{"compound": "MgAg6Al2", "space_group": "P-3m1", "method": "r²SCAN", "mass density [g/cm3]": 7.83, "decomposition energy ΔE_d (compound minus competing phases) [meV atom⁻¹]": 81, "cohesive energy per atom [eV per atom]": 2.93, "total DOS at the Fermi energy [per eV per atom]": 0.31}
{"compound": "KCaSb", "space_group": "F-43m, No. 216", "method": "r2SCAN+rVV10", "mass density [g/cm3]": 2.89, "cohesive energy per atom [eV per atom]": 2.81}
{"compound": "Ir16Be8Si8H", "space_group": "Immm, No. 71", "system": "non-spin-polarized", "method": "r²SCAN", "mass density [g/cm3]": 14.62, "cohesive energy per atom [eV per atom]": 6.19, "total DOS at the Fermi energy [per eV per atom]": 0.261}
{"compound": "Ba4Fe2Hf2O11", "space_group": "P4/mmm, No. 123", "method": "r²SCAN", "mass density [g/cm3]": 7.18, "cohesive energy per atom [eV per atom]": 6.23}
{"compound": "K2Cu2SnO4", "space_group": "C2/c", "method": "r²SCAN", "mass density [g/cm3]": 3.63, "cohesive energy per atom [eV per atom]": 3.96}
{"compound": "Ag2In6Ga2As7Te3", "space_group": "C2, No. 5", "method": "r²SCAN", "mass density [g/cm3]": 5.66, "decomposition energy ΔE_d (compound minus competing phases) [meV atom⁻¹]": 55, "cohesive energy per atom [eV per atom]": 2.96, "total DOS at the Fermi energy [per eV per atom]": 0.17}
{"compound": "Cs2Pt(TeO3)Cl2", "space_group": "P-1, No. 2", "method": "r2SCAN+rVV10", "mass density [g/cm3]": 5.28, "decomposition energy ΔE_d (compound minus competing phases) [meV atom⁻¹]": 146, "cohesive energy per atom [eV per atom]": 3.76}
{"compound": "B2 HfRu", "space_group": "Pm-3m", "method": "r²SCAN", "mass density [g/cm3]": 13.77, "decomposition energy ΔE_d (compound minus competing phases) [meV atom⁻¹]": -289, "cohesive energy per atom [eV per atom]": 7.19, "total DOS at the Fermi energy [per eV per atom]": 0.17}
{"compound": "LaBiIn2S6", "space_group": "Pmn21", "method": "r2SCAN+rVV10", "mass density [g/cm3]": 5.36, "decomposition energy ΔE_d (compound minus competing phases) [meV atom⁻¹]": 36, "cohesive energy per atom [eV per atom]": 4.16}
{"compound": "ScZr5Ru8Bi2", "space_group": "P4/mmm", "method": "r2SCAN+rVV10", "mass density [g/cm3]": 10.49, "decomposition energy ΔE_d (compound minus competing phases) [meV atom⁻¹]": 71, "cohesive energy per atom [eV per atom]": 6.28, "total DOS at the Fermi energy [per eV per atom]": 0.36}
{"compound": "Ag2HgGeSe2S2", "space_group": "C2, No. 5", "method": "r2SCAN+rVV10", "mass density [g/cm3]": 6.15, "decomposition energy ΔE_d (compound minus competing phases) [meV atom⁻¹]": 21, "cohesive energy per atom [eV per atom]": 3.09}
{"compound": "MgNi26Pd2In8Ga3N8", "space_group": "Pm, No. 6", "method": "r²SCAN", "mass density [g/cm3]": 8.78, "cohesive energy per atom [eV per atom]": 4.26, "total DOS at the Fermi energy [per eV per atom]": 0.32}